First-principles data

ZrPd2Zn (P63/mmc) / PET-OMAD-S (machine-learned potential) / average volume per atom 17 A^3/atom
Fr2ZnCdAs2 (P-6m2), 1 + 1 superlattice / r2SCAN / average volume per atom 34 A^3/atom
Bi4Se2S (R-3m) / r2SCAN+D3(BJ) / average volume per atom 30 A^3/atom
NaSrHgBi (F-43m) / WC / average volume per atom 30 A^3/atom
CrRu2Zn2 (I4/mmm) / r2SCAN / average volume per atom 13 A^3/atom
Ca4AgAuO6 (C2/m), 2 + 2 superlattice / r2SCAN / average volume per atom 14 A^3/atom
Ag2InGaO4 (P2/m), 1 + 1 superlattice / PBEsol / average volume per atom 13 A^3/atom
LaFeGe (P4/nmm) / PBEsol / average volume per atom 20 A^3/atom